DFT results

When Sr2BiVO6 (No. 36) is calculated with r²SCAN, the max. longitudinal piezo coefficient e is 0.21 C/m², the max. longitudinal piezo coefficient d is 0.7 pC/N, the maximum shear piezoelectric coefficient d is 6.1 pC/N, the absolute value of the hydrostatic piezoelectric charge coefficient is 4.8 pC/N, the longitudinal g_max is 7.0 mV m/N and the maximum thickness-mode electromechanical coupling coefficient k_t² is 0.2 %.

When BaMnF5 (No. 19) is calculated with r2SCAN+U and HSE06, the max. longitudinal piezo coefficient e is 0.06 C/m², the max. longitudinal piezo coefficient d is 1.1 pC/N, the maximum shear piezoelectric coefficient d is 4.7 pC/N, the absolute value of the hydrostatic piezoelectric charge coefficient is 0.0 pC/N, the longitudinal g_max is 14.1 mV m/N and the maximum thickness-mode electromechanical coupling coefficient k_t² is 0.1 %.

We ran r2SCAN+rVV10 and r2SCAN on Mg3ZnSe4 (P-43m) and found that its max. longitudinal piezo coefficient e is 0.24 C/m², its max. longitudinal piezo coefficient d is 4.3 pC/N, its maximum shear piezoelectric coefficient d is 7.4 pC/N, its absolute value of the hydrostatic piezoelectric charge coefficient is 0.0 pC/N, its longitudinal g_max is 64.7 mV m/N and its maximum thickness-mode electromechanical coupling coefficient k_t² is 0.9 %.

We ran r²SCAN on LiCdPO4 (Pna21) and found that its max. longitudinal piezo coefficient e is 0.58 C/m², its max. longitudinal piezo coefficient d is 6.1 pC/N, its maximum shear piezoelectric coefficient d is 12.9 pC/N, its absolute value of the hydrostatic piezoelectric charge coefficient is 7.0 pC/N, its longitudinal g_max is 73.7 mV m/N and its maximum effective transverse piezoelectric stress constant of a clamped thin film is 0.90 C/m².

We ran r2SCAN+rVV10 and r2SCAN on Th3P4-type Th3Sb4 and found that its max. longitudinal piezo coefficient e is 0.34 C/m², its max. longitudinal piezo coefficient d is 3.9 pC/N, its maximum shear piezoelectric coefficient d is 6.8 pC/N, its absolute value of the hydrostatic piezoelectric charge coefficient is 0.0 pC/N, its longitudinal g_max is 12.3 mV m/N and its maximum thickness-mode electromechanical coupling coefficient k_t² is 0.3 %.

When LaNb3O9 (C2) is calculated with r²SCAN, the max. longitudinal piezo coefficient e is 9.14 C/m², the absolute value of the hydrostatic piezoelectric charge coefficient is 28.0 pC/N, the longitudinal g_max is 58.8 mV m/N, the maximum thickness-mode electromechanical coupling coefficient k_t² is 38.5 %, the highest thickness-shear piezoelectric coupling K² is 63.1 % and the maximum effective transverse piezoelectric stress constant of a clamped thin film is 9.15 C/m².

We ran r²SCAN on ordered Ge0.5Si0.5O2 (No. 82) and found that its max. longitudinal piezo coefficient e is 0.18 C/m², its max. longitudinal piezo coefficient d is 3.8 pC/N, its maximum shear piezoelectric coefficient d is 13.2 pC/N, its absolute value of the hydrostatic piezoelectric charge coefficient is 0.0 pC/N, its longitudinal g_max is 96.2 mV m/N and its maximum thickness-mode electromechanical coupling coefficient k_t² is 1.3 %.

We ran r2SCAN+U and HSE06 on SrMoF7 (No. 4) and found that its max. longitudinal piezo coefficient e is 0.12 C/m², its max. longitudinal piezo coefficient d is 2.0 pC/N, its maximum shear piezoelectric coefficient d is 5.0 pC/N, its absolute value of the hydrostatic piezoelectric charge coefficient is 0.1 pC/N, its longitudinal g_max is 23.2 mV m/N and its maximum thickness-mode electromechanical coupling coefficient k_t² is 0.2 %.